First-principles data

Se2Ta [P6_3/mmc, #194] / DFT (PBE) / average DOS within approximately ±0.2 eV of the Fermi level 0.813 states/eV per atom
GaIn2SeTe2 [Immm, #71] / DFT-LDA / average DOS within approximately ±0.2 eV of the Fermi level 0.347 states/eV per atom
ReTe4W [P-6m2, #187] / rev-vdW-DF2 / average DOS within approximately ±0.2 eV of the Fermi level 0.586 states/eV per atom
GeMoSi3Ti3 [Pmm2, #25], +1.2% biaxial strain in the (001) plane / DFT (PBEsol) / average DOS within approximately ±0.2 eV of the Fermi level 0.610 states/eV per atom / E_strained − E_unstrained 1.830 meV per atom / average of the two in-plane principal stresses (tension taken as positive) 2.080 GPa
N2SnZn [P-6m2, #187] / PBE+D3(BJ) / average DOS within approximately ±0.2 eV of the Fermi level 0.266 states/eV per atom
TiTaSe4 [Cmmm] / DFT (PBEsol) / average DOS within approximately ±0.2 eV of the Fermi level 0.519 states/eV per atom
PtGe3Se3Te [P4/mmm], +2% uniaxial strain along [110], other dimensions held / r2SCAN meta-GGA (remark: doubtful) / average DOS within approximately ±0.2 eV of the Fermi level 0.225 states/eV per atom
AgInO2 [R-3m, #166] / DFT (PBEsol) (remark: doubtful) / average DOS within approximately ±0.2 eV of the Fermi level 0.091 states/eV per atom